| Formula | Case | Functional | Remark | Lower limit of log10 of the uptake rate on O-covered Mo over that on SiOCH (250 °C) | Lower limit of log10 of the uptake rate on O-covered Mo over that on SiOCH (350 °C) | Upper limit of log10 of the uptake rate on O-covered Mo over that on SiOCH (250 °C) | Upper limit of log10 of the uptake rate on O-covered Mo over that on SiOCH (350 °C) |
|---|---|---|---|---|---|---|---|
| Mo(110), with half a layer of O in threefold hollows (2×1) versus methylated amorphous SiO2 (a model of SiOCH), with 2.8 Si-CH3 and 1.4 OH per nm² | initial uptake of tricarbonyl(2,3-dimethylbutadiene)ruthenium with no inhibitor, gas-phase precursor at a pressure of 10 Pa | transition-state theory on optB88-vdW//r2SCAN+rVV10 (no better than guessing on published processes) | r2SCAN+rVV10 missed its lab check on sticking probabilities; first steps on ideal surfaces, not a film's selectivity; one patch of a glass that a learned potential made; the limits are for a further step that takes 1 s or no time; the slab may have a lower form; this approach missed its lab check on selectivity; uptake on O-covered Mo may be too high; uptake on SiOCH may be too low | 5.5 | 2.4 | 11.5 | 11.7 |